DFT results

compound, space group, system, method, remark, result, lab value
GaP, P42/mnm, "(100) surface, 13.3 Å film", revTPSS, -, ionization energy 5.37 eV, "GaP (F-43m): ionisation energy 5.65 eV ((100) face, cleaned and annealed surface, UV photoemission)"
ordered ZnS0.5Se0.25Te0.25, #82, "arsenic substitutional on selenium, 1 of 5 replaced", GAM, doubtful: it includes the strain energy of another functional's geometry, substitutional energy 2.03 eV, -